[ωB97M-V//r2SCAN+rVV10] acetic acid adsorbed on amorphous SiO2 with 4.1 F per nm², coverage 0.69 per nm², intact (remark: not checked against measurements; one small patch, and a learned potential made the glass; the surface is metastable, as it has a lower form): electronic adsorption energy ΔE_ads, exothermic negative = -0.70 eV
[rev-vdW-DF2] SiBr3CH3 adsorbed on the (110) facet of tetragonal-phase MoSi2 terminated by molybdenum and silicon (remark: this method missed its lab check): adsorbate binding energy (negative = attractive) = -2.29 eV, formation energy relative to CH4(g), SiH4(g), HBr(g) and H2(g) = -4.54 eV
[r2SCAN+rVV10] ZrCp(NMe2)3 adsorbed on Ru(0001), with a quarter layer of O in hcp hollows (2×2), coverage 0.99 per nm², intact (remark: not checked against measurements): electronic adsorption energy ΔE_ads, exothermic negative = -2.43 eV
[RPBE-D3//r2SCAN+rVV10] CO adsorbed on the hydroxylated α-Al2O3 (0001) surface (15.3 bridging OH nm⁻²), coverage 0.73 per nm², intact (remark: not checked against measurements): electronic adsorption energy ΔE_ads, exothermic negative = -0.24 eV